DFT results

## perovskite PuCrO3
r2SCAN+U results
mean atomic volume: 11.5 Å3/atom

## RuKO3 (Pn-3)
r2SCAN results
mean atomic volume: 14.1 Å3/atom

## AlIn2As3 (I-4m2)
HSE06 results
calculated band gap: 1.13 eV

## MgCu2O4 (C2/m)
r2SCAN+rVV10 results
max. atomic moment: 1.00 μB
saturation magnetization: 0.00 T
energy of the lowest non-ferromagnetic order relative to the ferromagnetic state: -10 meV per magnetic atom

## AlMoTi2 (P4/mmm)
r2SCAN results
formation enthalpy: -0.36 eV atom⁻¹

## NbPaN2 (Pnma)
r2SCAN results
net spin moment: 0.00 μB/atom

## TlK6P3 (P1)
r2SCAN+rVV10 results
formation enthalpy: -0.36 eV atom⁻¹

## LuHS2 (Cmc21)
HSE06 results
calculated lowest direct bandgap: 3.58 eV

## Rb2AgYCl6 (Fm-3m)
r2SCAN+rVV10 results
net spin moment: 0.00 μB/atom

## ScNi2Al5 (I4/mmm)
r2SCAN results
mean atomic volume: 14.5 Å3/atom

## Cs2ThI3Cl3 (Pmn21)
r2SCAN results
mean atomic volume: 44.7 Å3/atom

## rhombohedral YOF (R-3m)
PBE results
ρ_calc: 5.11 g/cc
energy relative to the most stable decomposition products: 16 meV per atom
cohesive energy (E_coh): 6.69 eV atom⁻¹
observed: density 5.23 g/cm³ (rhombohedral, powder, X-ray density, X-ray diffraction)

## PdIr4Ta5 (P4/mmm)
r2SCAN results
net spin moment: 0.00 μB/atom

## LaLuO3 (P3m1)
r2SCAN results
net spin moment: 0.00 μB/atom

## InPt2Y2 (P4/mbm)
PBE results
mean atomic volume: 22.4 Å3/atom

## Mn2SeS (P-6m2)
HSE06 results
formation enthalpy: -1.10 eV atom⁻¹

## Ba3EuTe4 (Pm-3m)
PBE results
max. atomic moment: 6.94 μB
saturation magnetization: 0.00 T
energy of the lowest non-ferromagnetic order relative to the ferromagnetic state: -1 meV per magnetic atom

## TlHgF2 (P-1)
r2SCAN+rVV10 results
mean atomic volume: 19.7 Å3/atom

## ZnCo3Mg2 (P63/mmc)
r2SCAN results
net spin moment: 0.71 μB/atom

## BiAcBa2O6 (P21/c)
HSE06 results
calculated lowest direct bandgap: 3.86 eV

## InOF (Pbcm)
HSE06 results
calculated lowest direct bandgap: 2.76 eV

## K4La7Cl25 (Pm)
r2SCAN results
ρ_calc: 3.35 g/cc
energy relative to the most stable decomposition products: 20 meV per atom
cohesive energy (E_coh): 4.43 eV atom⁻¹

## MoNbRbO4 (Pm), NSP calculation
r2SCAN+rVV10 results
mean atomic volume: 14.4 Å3/atom

## CoSc2Lu (C2/m)
PBEsol results
net spin moment: 0.00 μB/atom